Simulation summary

crystal, space group, system, theory, density of states within about 0.4 eV of the Fermi level [states/eV per atom]
Ni6GeTe2, "I4mm, tetragonal", "Te-site P (8-fold site), 1 out of 8", r²SCAN, 0.587